[r²SCAN ΔSCF on r²SCAN+rVV10 geometries] β-Si3N4 (0001) facet functionalized with NH2 at 6.0/nm² and NH at 6.0/nm², surface N atom (bonded to 2 H, and to C of the adsorbate; 1.7 Å above the adsorbate-free surface's top heavy atom) beside reacted MeCHO (turned into C2H6NO (with NH2 from the slab, on Si)), surface coverage 0.67 nm⁻² (remark: its lab check passed, but had no case like this; other products may be lower): core-level N 1s binding energy (from the vacuum level of the adsorbate-free surface, calibrated to one measured line) = 403.13 eV, core-level N 1s binding-energy shift (relative to the substrate's own line) = 2.71 eV, initial-state part of the N 1s shift (relative to the substrate's own line) = 1.29 eV, final-state (screening) part of the N 1s shift (relative to the substrate's own line) = 1.42 eV
[PBEsol ΔSCF on r²SCAN+rVV10 geometries] bare NiSi(010), in the setting Pnma, whose b is the shortest axis, N atom (in N2; bonded to N) of reacted N2O (split into N2 (on Ni) and O (on Si)), coverage 0.89 per nm² (remark: its lab check passed, but had no case like this; the thin slab distorts; the surface is metastable, as it has a lower form; other products may be lower): core-level N 1s binding energy (from the Fermi level, calibrated to one measured line) = 399.26 eV
[RPBE ΔSCF on r²SCAN+rVV10 geometries] Mo(110) surface with a 1/2 ML (2×1) oxygen overlayer in threefold sites, N atom (in C6H18N3Ti; bonded to 2 C and Ti, and to Mo of the surface) of the adsorbed product of the step Ti(NMe2)4 → Ti(NMe2)3* + NMe2*, surface coverage 0.89 nm⁻² (remark: its lab check passed, but had no case like this; the product may have lower forms): core-level N 1s binding energy (from the Fermi level, calibrated to one measured line) = 398.20 eV
[PBEsol ΔSCF on r²SCAN+rVV10 geometries] α-cristobalite SiO2(101) surface with 2.4 OSi(CH3)3 and 2.4 OH groups per nm², N atom (in C2H6N; bonded to 2 C, and to Si of the surface) of reacted Sn(NMe2)4 (split into C4H12N2Sn (with no bond to the surface), C2H6N (on Si) and C3H9N (with CH3 from the slab, with no bond to the surface)), surface coverage 0.61 nm⁻² (remark: its lab check passed, but had no case like this; one of several forms of this termination; other products may be lower): core-level N 1s binding energy (from the vacuum level of the adsorbate-free surface, calibrated to one measured line) = 402.90 eV